Computed values

r2SCAN+rVV10 run on AlSnSe2 [I4/mcm] finished: ε′(633 nm) = 5.9, imaginary relative permittivity (2nk) at 633 nm = 2.1
r2SCAN meta-GGA run on SrCa2Ir [Cmcm] finished: orbital-resolved DOS at EF for Sr 4d (eV⁻¹ per Sr atom) = 0.57, orbital-resolved DOS at EF for Ca 3d (eV⁻¹ per Ca atom) = 0.34, orbital-resolved DOS at EF for Ir 5d (eV⁻¹ per Ir atom) = 0.27
r2SCAN meta-GGA run on La5Pt3Cu2Al15 [I4mm] finished: Cu 3d orbital occupancy per atom = 9.7, band center ε_3d − EF of occupied Cu states = -3.56 eV, Al 3p orbital occupancy per atom = 2.2, band center ε_3p − EF of occupied Al states = -2.96 eV
r2SCAN meta-GGA run on Pd3Au4Bi [I4/mmm] finished: plasma frequency = 4.77 eV, square root of the mean-square Fermi velocity = 6.65 ×10⁵ m/s, bulk resistivity × electron mean free path = 15.3 ×10⁻¹⁶ Ω m², minimum plasma frequency = 4.51 eV, maximum Drude plasma frequency = 4.89 eV, ρ × λ (best axis) = 14.8 ×10⁻¹⁶ Ω m²
r2SCAN+U run on NiCr3(PO4)6 [P1] finished: V/N = 12.1 Å³/atom
r2SCAN meta-GGA run on NbVSb4 [Cm] finished: plasma frequency = 1.19 eV, square root of the mean-square Fermi velocity = 2.75 ×10⁵ m/s, bulk resistivity × electron mean free path = 102 ×10⁻¹⁶ Ω m², minimum plasma frequency = 0.97 eV, maximum Drude plasma frequency = 1.38 eV, ρ × λ (best axis) = 81.1 ×10⁻¹⁶ Ω m²
r2SCAN+U run on beta-quartz-type FePO4 finished: Curie–Weiss temperature = -131 K [measured: FePO4 (trigonal, P3121): Curie-Weiss temperature = -60 K]
r2SCAN meta-GGA run on Ba2Au5Al [I4mm] finished: density ρ = 9.93 g cm⁻³
r2SCAN+rVV10 run on Ca4YSe5 [I4/mmm] finished: Fermi-level density of states = 0.16 per eV per atom
r2SCAN+rVV10 run on RbAg3TiSe4 [P-43m] finished: Rb 4p orbital occupancy per atom = 6.0, band center ε_4p − E_VBM of occupied Rb states = -10.84 eV, Ag 4d orbital occupancy per atom = 9.8, band center ε_4d − E_VBM of occupied Ag states = -3.55 eV, Ti 3d orbital occupancy per atom = 2.8, band center ε_3d − E_VBM of occupied Ti states = -2.45 eV
r2SCAN+rVV10 run on GaSbTe3 [P2_1/m] finished: Ga 4s orbital occupancy per atom = 1.2, band center ε_4s − E_VBM of occupied Ga states = -7.24 eV, Ga 4p orbital occupancy per atom = 1.9, Sb 5s orbital occupancy per atom = 1.9, band center ε_5s − E_VBM of occupied Sb states = -8.81 eV, Sb 5p orbital occupancy per atom = 2.7
r2SCAN meta-GGA run on Ca3Mg3Zn [P2_1/m] finished: enthalpy of formation = -0.06 eV per atom